Computed values

Task: estimate the vdW-DF-cx result for a neutral Ge vacancy in Si4C3Ge (space group Amm2) (32-atom cell, from the pure elements) (remark: doubtful: it includes the strain energy of another functional's geometry).
Answer: formation energy -0.8 eV

Task: estimate the r²SCAN+SOC result for As3 Cu4 Ge1 Sr2 (space group C222).
Answer: density of states within about 0.4 eV of the Fermi level 0.304 states/eV per atom

Task: estimate the WC result for substitutional silicon on the nickel site (Si<sub>Ni</sub>) (site 2 of 2) in Ca1 Ni4 O8 (space group R-3m) (substitution level 1/8).
Answer: density of states within about 0.4 eV of the Fermi level 0.529 states/eV per atom, spin polarisation near the Fermi level 40.21 %, net spin moment of the cell 3.772 μB and largest spin moment on one atom 1.265 μB

Q: What does DFT-LDA give for a neutral sulfur vacancy (V<sub>S</sub>) in Cd3 S2 Se1 (space group Immm) (30-atom supercell, referenced to the pure elements) (remark: doubtful: it includes the strain energy of another functional's geometry)?
A: The formation energy is 1.8 eV.

Task: estimate the PET-OMat-S (machine-learned potential) result for Al2 C2 Mn1 Mo3 (space group P3m1).
Answer: shear modulus (Hill average) 93.80 GPa, Young's modulus (Hill average) 238.5 GPa, elastic constant C11 280.6 GPa, elastic constant C12 83.71 GPa, elastic constant C13 140.5 GPa and elastic constant C33 282.2 GPa

Q: What does PET-MAD-S 1.6 (machine-learned potential) give for ordered SnAs<sub>0.8</sub>P<sub>0.2</sub> (space group I4/mmm)?
A: The shear modulus (Hill average) is 36.55 GPa, the Young's modulus (Hill average) is 93.10 GPa, the elastic constant C11 is 114.6 GPa, the elastic constant C12 is 57.60 GPa, the elastic constant C13 is 33.01 GPa and the elastic constant C33 is 140.4 GPa.

Q: What does HSE12s give for the (110) surface of Ru4Ir4Ni (space group I4/mmm) (11.3 Å film)?
A: The work function is 5.5 eV.

Q: What does hybrid DFT (HSE06) give for gamma-TeO<sub>2</sub>?
A: The theoretical widest gap near the Fermi level is 4.239 eV and the theoretical gap between filled and empty levels is 4.239 eV.
Experiment gives TeO2 (α, P41212) an optical gap of 3.75 eV.

Task: estimate the WC result for Al1 Co1 La2 O6 (11-20) (space group R-3) (t<sub>film</sub> = 10.7 Å).
Answer: ionization potential 5.0 eV

Task: estimate the hybrid DFT (HSE06) result for ZnAlSbTe (space group R3m).
Answer: volume 29 Å³/atom

Task: estimate the vdW-DF2 result for Au6 Bi1 Sn2 (001) (space group C2/c) (t<sub>film</sub> = 14.0 Å).
Answer: density of states within about 0.2 eV of the Fermi level 0.357 states/eV per atom

Q: What does DD-r²SCANH give for substitutional calcium on the zirconium site (Ca<sub>Zr</sub>) in La2 O7 Zr2 (space group Fd-3m) (substitution level 1/8)?
A: The theoretical widest gap near the Fermi level is 4.777 eV, the theoretical gap between filled and empty levels is 0.000 eV, the net spin moment of the cell is 2 μB and the largest spin moment on one atom is 0.251 μB.

Q: What does GFN1-xTB (tight binding) give for Mo3 Nb1 S2 Se6 (space group Cm) (remark: doubtful: it relaxed to a cell whose proportions differ from the given one's by over 8%)?
A: The density of states within about 0.4 eV of the Fermi level is 0.363 states/eV per atom.

Task: estimate the MS-PBEl result for the (010) surface of HfAu5 (space group Cmmm) (6.0 Å film).
Answer: theoretical band gap 0.0 eV

Q: What does DFT (r2SCAN) give for substitutional titanium on the yttrium site (Ti<sub>Y</sub>) in Bi1 Cu2 O2 Se2 Y1 (space group P4mm) (substitution level 1/4)?
A: The lattice constant a is 3.861 Å, the lattice constant c is 8.892 Å, the mean distance from the doped site to its 4 nearest neighbours is 1.999 Å and the change in volume per atom is -1.359 %.

Q: What does r²SCAN+rVV10 give for a neutral Ag interstitial in 4H-SiC (space group P63mc) (72-atom cell, from the pure elements)?
A: The formation energy is 11.2 eV.

Task: estimate the DFT (PBEsol) result for ordered Al<sub>0.6</sub>In<sub>0.4</sub>P<sub>0.4</sub>Sb<sub>0.6</sub> (space group Imm2) (remark: doubtful).
Answer: electron effective mass 0.09 m_e

Q: What does vdW-DF2 give for Cd1 K2 S4 Sn1 (100) (space group I-4) (t<sub>film</sub> = 10.9 Å)?
A: The ionization potential is 6.0 eV.

Q: What does r²SCAN+rVV10 give for the (100) surface of Tl2PtCl5Br (space group I4mm) (6.9 Å film)?
A: The ionization potential is 7.1 eV.

Q: What does HISS give for a neutral native silver interstitial (Ag<sub>i</sub>) in Ag1 In2 Sn1 Sr1 (space group I4mm) (supercell size: 25 atoms)?
A: The density of states within about 0.4 eV of the Fermi level is 0.204 states/eV per atom.

Q: What does HISS give for Al1 Au1 Ca1 Sr1 (space group Amm2)?
A: The density of states within about 0.4 eV of the Fermi level is 0.619 states/eV per atom.

Task: estimate the hybrid DFT (HSE06) result for substitutional arsenic on the germanium site (As<sub>Ge</sub>) (site 1 of 2) in ordered Ge<sub>0.25</sub>Si<sub>0.75</sub> (space group P-4m2) (substitution level 1/12).
Answer: theoretical widest gap near the Fermi level 0.829 eV and theoretical gap between filled and empty levels 0.000 eV

Task: estimate the CHGNet 0.3.0 (machine-learned potential) result for As1 Sb2 Y3 (space group Fmmm).
Answer: bulk modulus 53 GPa

Q: What does DFT (r2SCAN) give for Ga1 Sc2 Zn1 (110) (space group Fm-3m) (t<sub>film</sub> = 7.0 Å)?
A: The density of states within about 0.2 eV of the Fermi level is 0.817 states/eV per atom.

Q: What does r²SCAN+D3(BJ) give for Hf3Ti4CN6 (space group R3m)?
A: The formation energy is -1.9 eV/atom.

Q: What does hybrid DFT (HSE06) give for Au1 Ga1 Zr4 (101) (space group P4/mcc) (t<sub>film</sub> = 8.4 Å)?
A: The theoretical band gap is 0.0 eV.

Task: estimate the HSE12s result for the (001) surface of Mg5Ga2 (space group C2/c) (11.3 Å film) (remark: doubtful: it includes the strain energy of another functional's geometry).
Answer: surface energy 0.8 J/m2

Q: What does DFT (PBEsol) give for Ti5Ru6Al (space group Immm)?
A: The bulk modulus is 232 GPa.

Task: estimate the DFT-LDA result for Ag1 Cl6 In1 K1 (100) (space group C2) (t<sub>film</sub> = 13.8 Å).
Answer: theoretical band gap 0.0 eV

Q: What does PET-OMAD-S (machine-learned potential) give for ordered W<sub>0.25</sub>Mo<sub>0.75</sub>P<sub>1.5</sub>Sb<sub>0.5</sub> (space group Cm)?
A: The volume is 16 Å³/atom.

Task: estimate the hybrid DFT (HSE06) result for Al1 Ga1 Mg1 Te4 (space group C2).
Answer: volume 33 Å³/atom

Q: What does PET-OMat-S (machine-learned potential) give for the (10-10) surface of Cr3Fe3GeAs2 (space group P-62m) (15.3 Å film)?
A: The surface energy is 1.6 J/m2.